{"compound": "monoclinic strontium hydroxide bromide", "space_group": "C2/m, monoclinic", "method": "DFT (r2SCAN)", "ρ [g cm⁻³]": 3.69, "decomposition energy (negative if stable) [meV per atom]": -59, "energy of cohesion [eV per atom]": 4.28}
{"compound": "cubic potassium hexachlorotellurate", "method": "DFT (r2SCAN)", "magnetic moment [μB per atom]": 0.00}
{"compound": "cubic perovskite barium thorate", "method": "DFT (r2SCAN)", "enthalpy of formation [eV per atom]": -3.53}
{"compound": "Ba2PtPo6", "space_group": "Fm-3m", "method": "r²SCAN+rVV10", "enthalpy of formation [eV per atom]": -0.77}
{"compound": "orthorhombic NaMnF4", "space_group": "Cmm2, orthorhombic", "method": "r²SCAN+U", "enthalpy of formation [eV per atom]": -2.88}
{"compound": "Li2MgI4", "space_group": "I-4", "method": "hybrid DFT (HSE06)", "computed E_gap [eV]": 4.92}
{"compound": "CsLiMnO3", "space_group": "Pmma", "method": "r²SCAN+U", "mean atomic volume [Å3/atom]": 14.8}
{"compound": "orthorhombic lithium hafnate", "space_group": "Immm, orthorhombic", "method": "hybrid DFT (HSE06)", "computed E_gap [eV]": 5.68}
{"compound": "orthorhombic Gd2OSe2", "space_group": "Pnma, orthorhombic", "method": "DFT (r2SCAN)", "largest local moment [μ_B]": 6.87, "saturation magnetisation μ_0M_s [T]": 0.00, "ferromagnetic stabilization energy relative to the lowest competing magnetic order [meV per magnetic atom]": -5}
{"compound": "Tl2MgNiCl6", "space_group": "P-3m1", "method": "r²SCAN+rVV10", "ρ [g cm⁻³]": 4.89, "decomposition energy (negative if stable) [meV per atom]": 11, "energy of cohesion [eV per atom]": 3.43}
{"compound": "monoclinic BaPt2Sb2", "space_group": "C2/m, monoclinic", "method": "DFT (r2SCAN)", "mean atomic volume [Å3/atom]": 24.4}
{"compound": "AcCuCl4", "space_group": "P-6", "method": "hybrid DFT (HSE06)", "computed E_g^dir [eV]": 3.41}